HSE12 run on VBr2Cl (space group Ama2) finished: calculated E_g = 2.35 eV